DFT results

formula, space group, functional, result, experiment
MnP-type palladium monogermanide, No. 62, DFT-r2SCAN, calculated density 9.21 g cm⁻³; formation energy ΔE_cp relative to the most competing phases -30 meV atom⁻¹; E_coh 4.40 eV/atom; electronic DOS g(E_F) 0.25 per eV per atom, -
Bi4InTe7, No. 164, r2SCAN+rVV10, calculated density 7.50 g cm⁻³; formation energy ΔE_cp relative to the most competing phases 19 meV atom⁻¹; E_coh 2.81 eV/atom; electronic DOS g(E_F) 0.33 per eV per atom, -
Ca2MgSi2O7 (dicalcium magnesium disilicate), No. 113, DFT-r2SCAN, calculated density 2.97 g cm⁻³; formation energy ΔE_cp relative to the most competing phases 21 meV atom⁻¹; E_coh 6.15 eV/atom, density 2.94 g/cm³ (åkermanite)
Mg2GaSbN4, No. 31, DFT-r2SCAN, calculated density 4.79 g cm⁻³; formation energy ΔE_cp relative to the most competing phases -1 meV atom⁻¹; E_coh 4.05 eV/atom, -
monoclinic dysprosium orthoniobate, -, DFT-r2SCAN, calculated density 7.21 g cm⁻³; formation energy ΔE_cp relative to the most competing phases -118 meV atom⁻¹, -
Mg3CdS4, No. 215, r2SCAN+rVV10, calculated density 2.82 g cm⁻³; formation energy ΔE_cp relative to the most competing phases 44 meV atom⁻¹; E_coh 3.81 eV/atom, -
LiBiGe3Te5, Cm, DFT-r2SCAN, calculated density 6.16 g cm⁻³; formation energy ΔE_cp relative to the most competing phases 58 meV atom⁻¹; E_coh 2.93 eV/atom, -
AgTaWO6, Ima2, r2SCAN+U, calculated density 6.79 g cm⁻³; formation energy ΔE_cp relative to the most competing phases 37 meV atom⁻¹, -
Zn2SiSe4, No. 82, r2SCAN+rVV10, calculated density 4.93 g cm⁻³; formation energy ΔE_cp relative to the most competing phases 13 meV atom⁻¹; E_coh 3.39 eV/atom, -
La2Mn6Rh7TiO24, No. 1, DFT-HSE06, calculated density 6.93 g cm⁻³; formation energy ΔE_cp relative to the most competing phases 26 meV atom⁻¹, -
BiScTe3, No. 160, r2SCAN+rVV10, calculated density 6.55 g cm⁻³; formation energy ΔE_cp relative to the most competing phases 23 meV atom⁻¹; E_coh 3.69 eV/atom, -
Li3FeAl2O6, No. 12, DFT-r2SCAN, calculated density 3.74 g cm⁻³; formation energy ΔE_cp relative to the most competing phases 28 meV atom⁻¹; E_coh 5.39 eV/atom, -